Cr3Si-type Mo₃Al by DFT (PBEsol) -> bulk modulus 240 GPa